formula & space group & system & method & specific surface energy [J m⁻²] \\
\hline
Ba2CuO2Cl & R-3m & (0001) surface & r²SCAN & 0.48 \\